DFT results

rhombohedral MgSnSe2 in No. 166; PET-OMAD-S (machine-learned potential); volume: 23.5 Å³/atom
monoclinic HgBi2F8 in No. 12; HSE06 hybrid DFT; lowest optical phonon at the zone centre (negative if imaginary): 55.46 cm⁻¹
NbRu3Si2 in P4/mmm; HSE06 hybrid DFT; density of states within about 0.2 eV of the Fermi level: 0.415 states/eV per atom
tetragonal SnPb2CGe2 in No. 119; DFT (PBEsol); volume: 26.0 Å³/atom